Ag (Fm-3m), interstitial N at the intrinsic stacking fault on (111), relative to its lowest site in the bulk; r2SCAN (VASP) (remark: not checked against measurements); site energy at 0.0 Å from the fault center with 6 Ag neighbors -0.192 eV; site energy at 1.2 Å from the fault center with 3 Ag neighbors 0.469 eV; site energy at 2.3 Å from the fault center with 6 Ag neighbors -0.105 eV; site energy at 4.8 Å from the fault center with 6 Ag neighbors -0.003 eV; site energy at 12.4 Å from the fault center with 4 Ag neighbors 0.596 eV
gaseous Ta(OMe)4⁻, anion of: tetramethoxotantalum; ωB97M-V//ωB97X-D3(BJ); ground state multiplicity M 1
Si(001) 2×1 surface, H-terminated away from the reaction site, with one Ga atom immediately beneath the site, reaction Si2H6(g) → SiH3* + SiH3* (dissociative adsorption) at the two atoms of one dimer (bare Si and bare Si), A = 2.36 nm² per surface cell; transition-state theory on rev-vdW-DF2//r2SCAN+rVV10 (remark: r2SCAN+rVV10 missed its lab check on barriers); base-10 logarithm of the rate constant (s⁻¹) at 800 °C, with the adsorbed state as the initial state 10.5; base-10 logarithm of the rate constant (s⁻¹) at 1000 °C, with the adsorbed state as the initial state 10.9
Si0.5Ge0.5(100)-(2×1), with one F on each dimer atom, etch step (*Ge)2(*SiF)GeF + HF(g) → (*Ge)2GeF2 + *SiHF (HF breaking the Ge-Si dimer bond), 1.22 nm² cell; r2SCAN+rVV10 (remark: one random arrangement of the alloy); zero-point correction to the activation barrier from the adsorbed state -0.08 eV; change in zero-point energy from the separated reactants to the transition state 0.00 eV; ZPE contribution to the adsorption energy of the unreacted adsorbed state 0.08 eV; zero-point contribution to the reaction energy, referenced to the separated reactants and taken to the product 0.02 eV
clean Si(001)-(2×1) under −1.5% biaxial strain, reaction P (adatom) + Si (top layer) → P (top layer) + Si (adatom) (incorporation of an adatom), A = 2.29 nm² per surface cell; r2SCAN+rVV10 (remark: not checked against measurements); incorporation energy (negative if favourable) -0.45 eV
CH3CCH(ads) on Cu(111); r2SCAN+rVV10//rev-vdW-DF2 (remark: the same calculation in rev-vdW-DF2 missed its lab check); adsorption energy E_ads (negative = bound) -1.79 eV; energy of formation from CH4(g) and H2(g) 3.52 eV
orthorhombic HfAl (Cmcm), Hf-rich by 0.2 at.%; RPBE + dilute-defect thermodynamics (remark: the same calculation in r2SCAN missed its lab check on diffusion in compounds; a lower path may exist); total effective activation energy Q_c for diffusion parallel to the c axis by the Al antisite/vacancy defect pair at 300 °C, sum of formation and migration terms 7.07 eV; Q_2V,eff (∥ c, 300 °C), E_f,2V + E_m,2V 4.98 eV
rock-salt TiC; TASK (remark: not checked against measurements); A_FS (sum of spin-up and spin-down) 13.1 Å⁻²; average carrier speed at the Fermi level 7.58 ×10⁵ m/s; g(E_F), electronic density of states per atom at the Fermi level 0.113 states/(eV atom)
bare Ru(0001) surface, reaction Ru(dmbd)(CO)3 → C9H9O3Ru* + H* (by C-H scission; Ru(dmbd)(CO)3 = tricarbonyl(2,3-dimethylbutadiene)ruthenium) at a full inhibitor layer of ethanol (bound by EtOH → C2H5O* + ½ H2; 5.7 per nm²), A = 1.57 nm² per cell; r2SCAN+rVV10 (remark: an unconfirmed saddle; the inhibitors move aside, over an unknown barrier); net Bader charge of the reacting C atom at the TS -0.17 e; net Bader charge of the reacting H atom at the TS -0.06 e
alpha-Al2O3 (R-3c), C_O, charge +1, spin 1/2, about C1 symmetry, nucleus: Al with 5 O at 1.87 to 2.02 Å and 1 C at 1.94 Å, 1.94 Å from the atom with the most spin; HSE06 (remark: this charge is never the stable one; the isotropic part lacks core polarization); smallest-magnitude principal value of the ²⁷Al hyperfine tensor -34.6 MHz; aluminum-27 A-tensor principal value ranked second by magnitude -35.6 MHz; largest-magnitude principal component of A(²⁷Al) -36.5 MHz
perovskite SrTiO3 with 1 Al for Ti and 1 F for O in 8 formula units, lowest arrangement found, stress-free, space group P1, pseudocubic axes a ≤ b ≤ c; r2SCAN+rVV10 (remark: this method missed its lab check; the cell is polar, so this may be a frozen ferroelectric's response; its symmetry isn't settled; omits the quantum motion that keeps real SrTiO3 non-polar); frequency of the soft mode polarized along a 88 cm-1; soft-mode frequency ω_s in the b direction 88 cm-1; c-axis soft-mode frequency 74 cm-1; soft-mode fraction of the ionic dielectric constant along a 0.47; fractional soft-mode contribution to ε_ion along b 0.32; c-axis soft-mode contribution normalized to the c-axis ionic dielectric constant 0.12
intermediate of the gas-phase oxidative addition IrCp(CO) + SiH2Cl2 → IrH(SiHCl2)Cp(CO), triplet, with both the old and the new bonds, off the path; ωB97M-V//ωB97X-D3(BJ) (remark: not checked against measurements; strong spin-orbit coupling is left out); H_rel (298 K, separated reactants as zero) -11.6 kJ/mol
amorphous In-Zn-O with In:Zn = 1:2, In atom (neighbours O at 2.11, 2.13, 2.13, 2.19, 2.19 and 2.52 Å; nearest metal Zn at 3.09 Å; 3.36 Å from the defect) at interstitial H (charge 0; as H on metal; nearest metals Zn at 1.7 Å, In at 2.4 Å, Zn at 2.8 Å, In at 2.9 Å and Zn at 3.1 Å); LAK on r2SCAN geometries (remark: a learned potential made the glass; the structure isn't a minimum in HSE06; this form is never the stable one in HSE06); integrated s spin density within the atom's PAW sphere -0.002 electrons; p-projected spin density integrated over the atomic PAW sphere -0.002 electrons; d-projected spin population within the atomic PAW sphere 0.001 electrons
reduced-density amorphous InGaZnO4 (ρ = 5.24 g cm⁻³), O atom (bonded to 1 In and 2 Ga at 1.86 to 2.17 Å), defect-free quenched configuration #8; HSE06 on r2SCAN geometries (remark: such values missed their lab check; a learned potential made the glass); C_Q(¹⁷O) 5.70 MHz
the asymmetric 74° grain boundary (-2 -8 5)/(6 -2 9) in L10 TiAl; PBEsol + Landauer transport (remark: the same calculation in r2SCAN missed its lab check on pure metals' clean boundaries; a lower structure may exist; a form of nearly equal energy has another resistance; without spin, though a magnetic state lies lower); resistance–area product (RA) 1.32 fΩ m²; 1 − T̄ for electrons incident from the (-2 -8 5) grain (T̄ = mean transmission probability) 54.2 %; 1 − T̄ for electrons incident from the (6 -2 9) grain (T̄ = mean transmission probability) 52.6 %; Landauer G/A 0.4052 ×10¹⁵ S/m²
SiO2(101) (α-cristobalite, single SiOH: 4.9 nm⁻²), N atom (in C7H19HfN2O; bonded to 2 C and Hf; one of 2 alike) of the adsorbed product of the step O-Hf(NEtMe)3* + MeOH → O-Hf(NEtMe)2(OMe)* + HNEtMe (earlier: Hf(NEtMe)4 binds at O-H and loses NEtMe as HNEtMe), adsorbate coverage of 0.61 per nm²; PBEsol ΔSCF on r2SCAN+rVV10 geometries (remark: its lab check passed, but had no case like this; the product may have lower forms); N 1s core ionization energy (relative to the vacuum level of the surface with no adsorbate, calibrated using one experimental peak) 402.80 eV
C (Fd-3m), As on C's site, charge +1, no free-carrier scattering, 1e20 defects/cm³; PBEsol (partly with r2SCAN force constants) + T-matrix and Boltzmann transport (remark: the same calculation in r2SCAN missed its lab check on dopants that give free carriers; from a small supercell, whose images affect the defect strongly); ⟨τ_ph-def⁻¹⟩ at 4 THz 1.9 ns⁻¹; ⟨τ_ph-def⁻¹⟩ at 6 THz 20 ns⁻¹; ⟨τ_ph-def⁻¹⟩ at 8 THz 330 ns⁻¹; ⟨τ_ph-def⁻¹⟩ at 12 THz 130 ns⁻¹; ⟨τ_ph-def⁻¹⟩ at 16 THz 90 ns⁻¹; ⟨τ_ph-def⁻¹⟩ at 24 THz 84 ns⁻¹
gas-phase DEA channel HOCO + e⁻ → CO + OH⁻, parent molecule: hydroxyformyl radical; B2GP-PLYP-D3(BJ)//ωB97X-D3(BJ) (remark: not checked against measurements); E_th (thermochemical, 0 K) -0.67 eV
regular Zn-O bond near the a-HfO2/a-InGaZn4O7 interface, 1.9 Å into the amorphous InGaZn4O7 from interface 2, total charge 0, reaction: among the atoms of Zn-O + HF, a step that breaks Zn-O, Zn-F, O-Hf, Hf-O and O-H and forms Zn-F, O-Hf, O-H and Hf-O; r2SCAN+rVV10 + transition-state theory with a kT/h prefactor (remark: one path at one site in one model; a more direct path may be much lower; may include a change elsewhere in the stack; an end point may not be fully relaxed; not checked against measurements); common logarithm of the forward rate coefficient in s⁻¹, with zero-point correction, at 125 °C -2.1; common logarithm of the forward rate coefficient in s⁻¹, with zero-point correction, at 400 °C 4.3; zero-point-corrected log10 of the reverse reaction rate in s⁻¹ at 125 °C 3.0; zero-point-corrected log10 of the reverse reaction rate in s⁻¹ at 400 °C 7.3
SnCl4 adsorbed on the clean RuAl(110) surface, molecular adsorbate, areal density 1.00 nm⁻²; r2SCAN+rVV10 (remark: this method missed its lab check; partly dissociated, with a bond stretched by over 18%; at best metastable, as a reacted form is lower in r2SCAN+rVV10); adsorption energy (negative if bound) -3.87 eV
cubic Si (Fd-3m), interstitial helium atom at an extrinsic-type stacking fault lying in the (111) plane, q = 0, with respect to the lowest-energy site in the bulk; PBEsol on rescaled r2SCAN geometries (VASP) (remark: not checked against measurements); site energy at 0.4 Å from the fault center with 4 Si neighbors 0.022 eV; site energy at 3.1 Å from the fault center with 6 Si neighbors -0.298 eV
tetragonal (P42/nmc) Hf0.5Zr0.5O2 with Si on 6.25% of the cation sites, clamped to the polar phase's (001) plane at -2% biaxial strain, in its own lowest orientation, one quasi-random Hf15Zr15Si2O64 cell; r2SCAN (remark: not checked against measurements; the tetragonal cell is distorted, and is tetragonal only on average); ⟨ε_∞⟩ 4.74
elementary step Al(CH2CHCH2)(CH3)2* → Al(CH2CHCH2)(CH3)* + CH3* on NiAl(110) with mixed Al/Ni termination; optB88-vdW//rev-vdW-DF2 (remark: this method puts whole depositions too far uphill); reaction energy relative to isolated adsorbed species, without coadsorbate interactions 0.13 eV
the reaction SiH2F* → SiHF* + H* on Si-terminated hexagonal MoSi2(10-11); RPBE//rev-vdW-DF2 (remark: the surface itself rearranges; a pose with a barely broken bond is lower; the top lies below the separated reactants or products); E_a from the adsorbed reactant -0.06 eV
zinc blende Al0.67Sc0.33N with B on 8.33% of the cation sites, stress-free, one quasi-random Al28Sc16B4N48 cell; r2SCAN+rVV10; ECN(Al) 4.0; average bond length l_av of Al 1.905 angstrom; ECN(Sc) 4.0; average bond length l_av of Sc 2.075 angstrom; ECN(B) 3.2; average bond length l_av of B 1.545 angstrom
CH2CHCCH adsorbed on Rh(211); r2SCAN+rVV10//rev-vdW-DF2 (remark: the same calculation in rev-vdW-DF2 missed its lab check; the slab's lower magnetic state isn't used); adsorption energy E_ads (negative = bound) -4.40 eV; energy of formation from CH4(g) and H2(g) 3.23 eV
reaction intermediate (ZrF4 + SiH2 → Zr(SiH2F)F3, insertion, gas phase), spin multiplicity 1, containing both the breaking and the forming bonds; ωB97X-D3(BJ); r(Zr–F) of the scissile bond 2.35 angstrom; MBO(Zr–F) for the bond broken during the reaction 0.23; distance between the Zr and Si atoms that become bonded in the reaction 2.64 angstrom; MBO of the Zr–Si bond that forms in the reaction 0.82; distance between the Si and F atoms that become bonded in the reaction 1.72 angstrom; MBO of the Si–F bond that forms in the reaction 0.78
aluminum-doped HfO2, monoclinic P21/c polymorph, 12.5% cation-site substitution, 3.12% of O sites vacant as compensation, epitaxially strained to the (111) plane of the polar phase at 0% biaxial strain, in its own lowest-energy orientation, single Hf28Al4O62 SQS; PBEsol (remark: not checked against measurements); mean strain-clamped static permittivity, electronic plus ionic 21.9; low-frequency clamped dielectric constant normal to the film, long axis at about 55° and twofold axis at about 55° to the normal, normal within its acute angle 18.7; ⟨ε_∞⟩ 4.71; lowest principal static κ at fixed strain 15.6; intermediate principal value of the clamped static dielectric tensor 20.3; largest eigenvalue of the static dielectric tensor at fixed strain 29.9
the gas-phase dissociative ionization e⁻ + RuOBr2 → RuOBr + Br⁺ + 2 e⁻; B2GP-PLYP-D3(BJ)//ωB97X-D3(BJ) (remark: not checked against measurements; a ground state's spin is unsure); E_th (thermochemical, 0 K) 14.98 eV
OH-covered monoclinic HfO2(-111) (2.3 terminal OH nm⁻², 2.3 bridging OH nm⁻²), band of the bend of OH bonded to two Hf (the higher in wavenumber of 2 such; one mode per cell) at the reacting site before the step OH* + aniline → NHPh* + H2O, in-plane cell area of 1.3 nm²; PBEsol (remark: not checked against measurements); integrated IR absorption intensity per cell, polarised along the surface normal 0.0 km/mol
decomposition of chemisorbed or physisorbed CH3CH(CH3)NCCHNC(CH)CH3 to surface-bound CH3CH(CH3)NCCHNC(C)CH3 and H on Al/Co-terminated CoAl(110); rev-vdW-DF2 (remark: this method missed its lab check; the program warned about an electronic state); E_a from the adsorbed reactant 0.73 eV
surface decomposition of Al(C2H5)Cl* to Al(C2H5)* + Cl* on the Al termination of Al3Ta(110); optB88-vdW//rev-vdW-DF2 (remark: this method puts whole depositions too far uphill); reaction energy relative to isolated adsorbed species, without coadsorbate interactions 0.47 eV